Computed values

| Formula | Symmetry | System | Theory | Result |
|---|---|---|---|---|
| B2AlP3 | Imm2 | - | PBEsol | density 2.767 g cm⁻³; average distance from each atom to its closest neighbor 2.033 Å; unit-cell edge length a 3.368 Å; unit-cell parameter b 10.25 Å; lattice parameter c 4.919 Å; average distance from the P site to the atoms in its nearest-neighbour shell 2.000 Å |
| La2CuAl | P4/mmm | -1.5% axial strain in the [001] direction | LDA | theoretical band-gap energy 0.0 eV |
| NiAlF5 | C2/m | biaxially strained by -0.8% in the (001) plane | PBEsol | unit-cell edge length a 6.992 Å; unit-cell parameter b 7.393 Å; lattice parameter c 3.472 Å; density 3.851 g cm⁻³; average distance from each atom to its closest neighbor 1.804 Å; shortest Al–neighbor distance in the first coordination shell 1.736 Å |
| MgO | - | two-dimensional structure | rVV10 | E_vac − E_VBM 5.3 eV |